Computed values

Crystal & System & Method & Remark & Segregation energy from the same defect in bulk TiSi2 (negative if bound) [eV] \\
\hline
diffusion of the interstitial C along the (011) twin boundary in C54 TiSi2 & with a the shortest axis and c the longest & DFT (r2SCAN) & not checked against measurements & -0.14 \\